Computed values

WVS4 (space group Cm)
functional: rev-vdW-DF2
ΔH_f: -1.00 eV per atom

CoIrSc4 (space group P4/mmm)
functional: MACE-MPA-0 (machine-learned potential)
ΔH_f: -0.46 eV per atom

Hf3LiO6 (space group Cm)
functional: MS-B86bl
remark: doubtful: it includes the strain energy of another functional's geometry
ΔH_f: -3.02 eV per atom

Ag3Cu3Sn2 (space group Pmmm)
functional: PET-OMat-S (machine-learned potential)
ΔH_f: 0.07 eV per atom

Zr2Fe3Ni (space group R-3m)
functional: SevenNet-l3i5 (machine-learned potential)
remark: not the ground state
ΔH_f: -0.34 eV per atom

Pd7Al3 (space group C2/m)
functional: optB88-vdW
remark: doubtful: it includes the strain energy of another functional's geometry
ΔH_f: -0.75 eV per atom

Pd3ScCd2 (space group P4/mmm)
functional: r²SCAN
ΔH_f: -0.65 eV per atom

Zn3Pt5 (space group Pbam)
functional: r²SCAN+SOC
ΔH_f: -0.45 eV per atom